DFT results

Mn2RuIr3 (P4/mmm), (101) surface by r²SCAN -> E_surf 2.78 J m-2
chalcopyrite cadmium silicon diarsenide(110) surface (I-42d) by r2SCAN+rVV10 -> E_surf 0.76 J m-2
BaBe3O4(0001) surface (P6322) by r²SCAN -> E_surf 0.75 J m-2
MnP-type NiSi (Pnma), (012) surface, no spin by PBEsol -> E_surf 1.97 J m-2
ScPb2(11-21) surface (P6222) by r²SCAN -> E_surf 0.61 J m-2
Pt3Ag2Au4 (P-3m1), (01-12) surface by r2SCAN+rVV10 -> E_surf 1.49 J m-2
Tl3NbS4 (Pnma), (120) surface by r2SCAN+rVV10 -> E_surf 0.31 J m-2
Li3Zn4AsS8(102) surface (P-4) by r²SCAN (remark: may be polar) -> E_surf 0.54 J m-2
Mo3GaSi5 (Fmm2), (010) surface by r²SCAN -> E_surf 2.04 J m-2
ThZr4Ti2TcSe16 (C2/m), (001) surface by r2SCAN+rVV10 -> E_surf 0.16 J m-2
Rb2HgCd2Te4(011) surface (I222) by r2SCAN+rVV10 -> E_surf 0.28 J m-2
Cs2Rb2NaSnWO3F9 (R3m), (11-20) surface by r²SCAN -> E_surf 0.33 J m-2
Os2VGe (Fm-3m), (110) surface by r2SCAN+rVV10 -> E_surf 2.38 J m-2
CaMgAlPN4(01-11) surface (P31) by r²SCAN -> E_surf 2.11 J m-2
SrCu2Ge2(112) surface (I4/mmm) by r²SCAN -> E_surf 0.95 J m-2
Zn8I2O15(11-24) surface (P-31m) by r²SCAN (remark: may be polar) -> E_surf 0.81 J m-2